First-principles data

Within r²SCAN, Ni4Zn3Ga2 (C2/m) is found to have an elastic constant (C11) of 249 GPa, an elastic constant (C12) of 144 GPa, an elastic constant (C13) of 99.1 GPa, an elastic constant (C22) of 245 GPa, an elastic constant (C23) of 105 GPa and an elastic constant (C33) of 251 GPa.